compound, space group, method, remark, result
Ga4CaBaO8, #44, r2SCAN meta-GGA, -, "lowest zone-centre optic mode frequency (negative when imaginary) 81.18 cm^-1; orientationally averaged electronic relative permittivity ε_r,∞ 3.317; directionally averaged long-wavelength refractive index 1.821"
CsLiZnS2, C2/c, HSE06 hybrid DFT, -, E_form -1.20 eV/atom
ZnHgPb4Te6, #156, DFT (PBEsol), doubtful, "orientationally averaged electronic relative permittivity ε_r,∞ 10.76; directionally averaged long-wavelength refractive index 3.280"
Ni3Sb, #221, HSEsol, -, density of electronic states g(E) within roughly 0.4 eV on either side of the Fermi level 0.503 states/eV per atom